Simulation summary

hafnon (HfO$_4$Si), Va$_\text{Hf}$–Si$_\text{Hf}$ pair / HSE06 (remark: the host may rearrange around Si_Hf–v_Hf(+3); the host may rearrange around v_Hf(+2)) / binding energy (positive if they attract) (Si_Hf(+1) + v_Hf(+2) → Si_Hf–v_Hf(+3)) 1.71 eV
cubic O$_3$Sc$_2$ (Ia-3), Mg$_\text{Sc}$–Mg$_\text{Sc}$ pair / PBE0 / transition level above valence band (0/-2) 1.75 eV